RPBE ΔSCF on r²SCAN+rVV10 geometries predicts that a surface Ta atom (bonded to 10 Ta, and to O of the adsorbate; level with the adsorbate-free surface's top heavy atom; one of 5 alike) beside reacted O3 (split into 3 × O (on Ta)) on adsorbate-free Ta(110) (adsorbed at an areal density of 0.81/nm²) (remark: other products may be lower) has a core-level Ta 4f7/2 binding energy (from the Fermi level, calibrated to one measured line) of 22.28 eV and a core-level Ta 4f7/2 binding-energy shift (relative to the substrate's own line) of 0.71 eV. r²SCAN ΔSCF on r²SCAN+rVV10 geometries gives a surface Ta atom (bonded to 5 N, and to S of the adsorbate; 0.6 Å below the adsorbate-free surface's top heavy atom) beside intact adsorbed BuSH on uncovered, distorted (100) face of TaN in its cubic phase (adsorbed at an areal density of 0.65/nm²) (remark: its lab check passed, but had no case like this; the thin slab distorts; the surface is metastable, as it has a lower form; the slab is probably too thin, so it may be 0.4 eV off; its calibration, in a metal, may not carry over) a core-level Ta 4f7/2 binding energy (from the Fermi level, calibrated to one measured line) of 23.83 eV.